Simulation summary

Calculations on Tl₂HgI₄ in I4̄2m with r2SCAN+rVV10 yield a formation energy of -0.56 eV per atom. With r2SCAN, we obtain for CaMgGe in Pnma a formation energy of -0.66 eV per atom.